Calculated properties

Ta (space group Im-3m), Fe on Ta's site by RPBE (remark: it's magnetic in only some functionals) -> Fe defect site moment along the supercell's total magnetic moment 0.00 Bohr magnetons
tetragonal molybdenum disilicide (space group I4/mmm), Fe_Mo by PBEsol -> Fe defect site moment along the supercell's total magnetic moment 1.15 Bohr magnetons
tetragonal copper dialuminide (space group I4/mcm), Fe_Cu by RPBE (remark: it's magnetic in only some functionals) -> Fe defect site moment along the supercell's total magnetic moment 0.00 Bohr magnetons
orthorhombic nickel monosilicide (space group Pnma), Fe_Si by PBEsol -> Fe defect site moment along the supercell's total magnetic moment 2.84 Bohr magnetons
cubic copper (space group Fm3̄m), Fe_Cu by PBEsol -> Fe defect site moment along the supercell's total magnetic moment 2.59 Bohr magnetons
cubic cobalt monosilicide (space group P2₁3), Fe_Si by RPBE -> Fe defect site moment along the supercell's total magnetic moment 2.84 Bohr magnetons